DFT results

Formula & Space group & Method & Shear modulus (VRH average) [GPa] & Young's modulus (Voigt–Reuss–Hill average) [GPa] & Elastic modulus C11 [GPa] & Elastic modulus C12 [GPa] & Elastic modulus C13 [GPa] & Elastic modulus C33 [GPa] \\
\hline
Sc2MgZn & P4/mmm, No. 123 & PET-MAD-S 1.6 (machine-learned potential) & 36.44 & 91.16 & 93.66 & 46.98 & 48.33 & 76.80 \\